When DyPaO4 (Fd-3m) is calculated with DFT-HSE06 (remark: 4f levels left out), the theoretical band gap is 4.37 eV. When Zr2InC MAX phase (10-11) is calculated with DFT-r2SCAN, the surface energy is 1.89 J/m2. We ran DFT-r2SCAN on Hf3Si4AsTe (Amm2) and found that its bulk modulus is 66 GPa. When La4Ga6O15 (101) (Ima2) is calculated with DFT-r2SCAN, the surface energy is 1.17 J/m2. We ran DFT-r2SCAN on the (151) surface of Ti3Mo2Tc2 (Cmcm) and found that its work function is 4.44 eV. When MnFeAl3Si (Amm2) is calculated with DFT-r2SCAN, the bulk modulus is 153 GPa. We ran DFT-r2SCAN on the (101) surface of LiInO2 (I41/amd) and found that its surface energy is 0.94 J/m2. We ran DFT-r2SCAN on Sr3MoO6 (R-3) and found that its formation energy is -2.86 eV/atom. When Cu5S3 (0001) (P63/mmc) is calculated with DFT-PBEsol, the surface energy is 0.10 J/m2. When Li4Sc3Zr7Ir8Cu3Sn6Sb4 (314) (Cm) is calculated with DFT-r2SCAN (remark: may be polar), the surface energy is 1.57 J/m2. We ran DFT-r2SCAN on CsSc4FeOsTe2 (P4/mmm) and found that its volume is 26.8 Å³/atom. We ran DFT-r2SCAN on the (001) surface of BaSn2O5 (P-1) and found that its semilocal ionisation energy is 4.08 eV and its semilocal electron affinity is 0.82 eV. We ran DFT-HSE06 on Zn4PSeSBr (I-4) and found that its theoretical least direct gap is 2.63 eV and its density is 4.44 g/cm³. When ErOs (Pm-3m) is calculated with DFT-r2SCAN, the shear modulus is 59 GPa and the Young's modulus is 156 GPa. When Ti4WGe3 (I4/mcm) is calculated with DFT-r2SCAN, the bulk modulus is 165 GPa. When Al2(TeO3)3 (P63/m) is calculated with DFT-HSE06, the theoretical least direct gap is 5.33 eV.